Computed values

Within r²SCAN+DMFT at 600 K, paramagnetic, with an assumed rate for phonons, CuRhRuO4 [Imma] (double counting: following, bands: r2scan, kelvin: 600) (remark: with mostly assumed scattering) is found to have a ρ_DMFT(600 K) of 211 micro-ohm cm and a DMFT Seebeck coefficient at 600 K of 42 μV/K.